{"formula": "SF6 on (2×1) Si0.5Ge0.5(100) with the dimer dangling bonds saturated by hydrogen, one H per dimer atom", "case": "molecularly adsorbed at 0.82 per nm²", "xc": "r2SCAN+rVV10", "remark": "one random arrangement of the alloy; at best metastable, as a reacted form is lower in r2SCAN+rVV10", "q_ads (Bader, net) [e]": -0.04, "change in vacuum level on adsorption [eV]": -0.04}
{"formula": "H2 on Mo(110) with 1.8 preadsorbed CH2CHCH2 per nm²", "case": "surface cell area 1.12 nm²", "xc": "rev-vdW-DF2", "total net Bader charge summed over the adsorbate atoms [e]": -0.17, "ΔΦ (after minus before adsorption) [eV]": -0.09, "upper end of the adsorbate's harmonic vibrational spectrum [cm-1]": 2523}
{"formula": "F atom adsorbed on Ir(211) at a F precoverage of 5.5 nm⁻²", "case": "surface cell area 1.09 nm²", "xc": "rev-vdW-DF2", "total net Bader charge summed over the adsorbate atoms [e]": -0.48, "ΔΦ (after minus before adsorption) [eV]": 0.20, "upper end of the adsorbate's harmonic vibrational spectrum [cm-1]": 580}
{"formula": "SiH2F* on Rh(211)", "xc": "rev-vdW-DF2", "remark": "a bond is so stretched that an adsorbate may be little more than its pieces; some starts fell apart, so it may be short-lived", "total net Bader charge summed over the adsorbate atoms [e]": 0.45, "work function change upon adsorption at one adsorbate per 1.07 nm² [eV]": 0.20, "upper end of the adsorbate's harmonic vibrational spectrum [cm-1]": 2125}
{"formula": "atom of fluorine bound to the Si-terminated (112) face of tetragonal MoSi2 already covered with 7.3 extra silicon atoms per square nanometer", "case": "surface cell area 1.24 nm²", "xc": "rev-vdW-DF2", "remark": "the surface itself rearranges; the layer rearranges into a lower form than its reference; the search may have missed a lower arrangement of the layer", "total net Bader charge summed over the adsorbate atoms [e]": -0.87, "ΔΦ (after minus before adsorption) [eV]": 0.11, "upper end of the adsorbate's harmonic vibrational spectrum [cm-1]": 602}
{"formula": "HCl on the silanol-free α-quartz SiO2(0001) surface terminated by Si–O–Si bridges", "case": "molecularly adsorbed at 0.70 per nm²", "xc": "r2SCAN+rVV10", "q_ads (Bader, net) [e]": 0.00, "change in vacuum level on adsorption [eV]": 0.30}
{"formula": "MeSH adsorbed on fluorinated monoclinic HfO2(-111), with 18.3 F per nm²", "case": "molecularly adsorbed at 0.76 per nm²", "xc": "r2SCAN+rVV10", "remark": "the surface is metastable, as it has a lower form; a bond of the surface opens", "q_ads (Bader, net) [e]": 0.15, "change in vacuum level on adsorption [eV]": -0.50}
{"formula": "CNC(CH3)NC* on Ru(0001)", "xc": "rev-vdW-DF2", "total net Bader charge summed over the adsorbate atoms [e]": -0.89, "work function change upon adsorption at one adsorbate per 1.02 nm² [eV]": -0.32, "upper end of the adsorbate's harmonic vibrational spectrum [cm-1]": 3062}
{"formula": "2,4-dimethyl-1,3-pentadiene adsorbed on hydroxylated α-Al2O3(0001), with 15.3 bridging OH per nm²", "case": "coverage 0.73 per nm², intact", "xc": "r2SCAN+rVV10", "q_ads (Bader, net) [e]": 0.03, "change in vacuum level on adsorption [eV]": -0.07}
{"formula": "GeH4 adsorbate on β-phase Si3N4(0001) with 6.0 F and 6.0 NH per nm²", "case": "molecularly adsorbed at 0.67 per nm²", "xc": "r2SCAN+rVV10", "q_ads (Bader, net) [e]": 0.03, "change in vacuum level on adsorption [eV]": -0.09}
{"formula": "atomic Cl adsorbed on Si-terminated CoSi2(111) precovered with 16.1 Si per nm²", "case": "surface cell area 1.12 nm²", "xc": "rev-vdW-DF2", "total net Bader charge summed over the adsorbate atoms [e]": -0.73, "ΔΦ (after minus before adsorption) [eV]": 0.08, "upper end of the adsorbate's harmonic vibrational spectrum [cm-1]": 331}
{"formula": "Mo(NH)Cl3 adsorbed on Mo/N-terminated β-Mo2N(001)", "xc": "rev-vdW-DF2", "remark": "the program warned about an electronic state", "total net Bader charge summed over the adsorbate atoms [e]": -1.28, "work function change upon adsorption at one adsorbate per 1.08 nm² [eV]": 0.07, "upper end of the adsorbate's harmonic vibrational spectrum [cm-1]": 3371}
{"formula": "SiCl3* on W(110)", "xc": "rev-vdW-DF2", "remark": "some starts fell apart, so it may be short-lived", "total net Bader charge summed over the adsorbate atoms [e]": -0.58, "work function change upon adsorption at one adsorbate per 1.14 nm² [eV]": 0.06, "upper end of the adsorbate's harmonic vibrational spectrum [cm-1]": 512}
{"formula": "1,3-butadiene adsorbed on bare Cu(111)", "case": "molecularly adsorbed at 1.14 per nm²", "xc": "r2SCAN+rVV10", "q_ads (Bader, net) [e]": -0.21, "change in surface work function due to the adsorbate [eV]": -0.94}
{"formula": "CH2CCHCCH2 adsorbed on Al/Sc-terminated Al3Sc(111)", "xc": "rev-vdW-DF2", "total net Bader charge summed over the adsorbate atoms [e]": -2.72, "work function change upon adsorption at one adsorbate per 1.16 nm² [eV]": -0.23, "upper end of the adsorbate's harmonic vibrational spectrum [cm-1]": 3004}
{"formula": "N2 on the Si(100)-(2×1):Cl surface, one Cl on every dimer atom", "case": "molecularly adsorbed at 0.85 per nm²", "xc": "r2SCAN+rVV10", "q_ads (Bader, net) [e]": 0.00, "change in vacuum level on adsorption [eV]": -0.01}
{"formula": "adsorbed TaCl5 on the hydroxylated (-111) surface of monoclinic ZrO2, with 4.5 bridging OH groups per nm²", "case": "molecularly adsorbed at 0.75 per nm²", "xc": "r2SCAN+rVV10", "remark": "a bond of the surface opens", "q_ads (Bader, net) [e]": -0.38, "change in vacuum level on adsorption [eV]": 1.20}
{"formula": "atomic Cl adsorbed on Ni/Si-terminated NiSi(111) precovered with 1.9 acac per nm²", "case": "1.54 nm² cell, acac: acetylacetonate", "xc": "rev-vdW-DF2", "total net Bader charge summed over the adsorbate atoms [e]": -0.74, "ΔΦ (after minus before adsorption) [eV]": 0.09, "upper end of the adsorbate's harmonic vibrational spectrum [cm-1]": 293}